Simulation summary

r2SCAN gives GeLa$_{12}$Ni$_{6}$ (Im$\bar{3}$) an electrons outside the atoms per formula unit of 0.44. r2SCAN+rVV10 predicts that As$_{4}$Ba$_{4}$Ge (P4$_{2}$/nmc) has a quadrupole coupling size (Ge) of 0.845 MHz, a highest NQR line (Ge) of 0.141 MHz, a field gradient Vzz (As) of 24.5 ×10²¹ V/m², a field gradient's asymmetry (As) of 0.25, a quadrupole coupling size (As) of 184 MHz and a highest NQR line (As) of 93.0 MHz. r2SCAN predicts that CeRhSi$_{2}$ (Cmcm) has a states at the Fermi level of 0.91 per eV per atom. r2SCAN predicts that Ta$_{6}$Ti$_{2}$W (P$\bar{3}$m1) has an interband ε2 (3 eV) of 17 and an interband ε2 (5 eV) of 18. HSE06 predicts that garnet-type F$_{12}$Li$_{3}$Na$_{3}$Sc$_{2}$ has a calculated least direct gap of 9.52 eV and a calculated band gap with spin-orbit coupling of 9.41 eV. r2SCAN+U gives K$_{3}$NiO$_{8}$Pd$_{3}$ (C2/m) an electron density of states mass of 6.8 m_e, an effective density of conduction states at 300 K of 4.5e+20 per cm³, a distance to the next conduction band of its spin of 0.00 eV, a hole mass of 17 m_e, a hole density of states mass of 12 m_e and an effective density of valence states at 300 K of 1e+21 per cm³. HSE06 predicts that dirubidium trisulfide (Cmc2$_{1}$) has a calculated least direct gap of 2.45 eV and a calculated band gap with spin-orbit coupling of 2.39 eV. r2SCAN predicts that Au$_{6}$BaSi$_{2}$ (P4/mmm) has an interband ε2 (3 eV) of 11 and an interband ε2 (5 eV) of 4.7. r2SCAN gives AgHfPt$_{2}$ (I4/mmm) a reflectance (450 nm) of 53 %, a reflectance (550 nm) of 51 %, a reflectance (633 nm) of 52 % and a reflectance (650 nm) of 53 %. r2SCAN predicts that LaMg7Cu5 (Imm2) has a wavelength (dip in reflectance) of 410 nm and a reflectance (dip in reflectance) of 52 %. r2SCAN gives LiCa2FeN2 (P42/mnm) a volume of 16 Å³/atom. r2SCAN+U gives H$_{2}$Mn$_{3}$O$_{6}$ (C2/m) a magnetic moment of 0.0 μB/atom. r2SCAN+rVV10 gives La$_{4}$PSb$_{2}$Te (P2/m) an elastic constant (C11) of 109 GPa, an elastic constant (C12) of 33.3 GPa, an elastic constant (C13) of 47.8 GPa, an elastic constant (C22) of 109 GPa, an elastic constant (C23) of 48.1 GPa and an elastic constant (C33) of 94.9 GPa. r2SCAN+U predicts that lithium iron orthosilicate (P2$_{1}$/c) has a nearest neighbours (Si–O) of 1.64 Å, a nearest neighbours (Li–O) of 1.91 Å and a nearest neighbours (Fe–O) of 1.98 Å. r2SCAN predicts that YPd12Sn3 (P4/mmm) has a field gradient Vzz (Y) of 0.51 ×10²¹ V/m² and a field gradient's asymmetry (Y) of 0.00. r2SCAN+rVV10 predicts that Ca4AsAt5 (C2/m) has a volume of 38 Å³/atom.